## OH adsorbed on AlN(0001), with OH on three in four of the top Al atoms and H2O on the rest, coverage 1.00 per nm², reacted: OH2 (with H from the surface, unbound)
r2SCAN+rVV10 results
remark: the slab has an unscreened polarization field; the surface is metastable, as it has a lower form
d_min(O_ads-H_surf): 1.05 Å
shortest H···O hydrogen-bond distance in O-H···O, adsorbate as donor: 1.45 Å